With DFT-HSE06, we obtain for Ge6HfNi6 (#191) (-0.75% (0001) biaxial strain) an electronic DOS in a window of about ±0.4 eV centered on the Fermi energy of 0.390 states/eV per atom, an energy difference ΔE with respect to the unstrained lattice of 1.573 meV/atom and a mean in-plane stress (negative in compression) of -2.394 GPa.

With DFT-PBEsol, we obtain for Cs2F6LiRh (#164) (uniaxial strain ∥ [11-20]: +2%, transverse dimensions constant) an energy difference ΔE with respect to the unstrained lattice of 0.871 meV/atom and a σ (uniaxial, tension positive) of 0.818 GPa.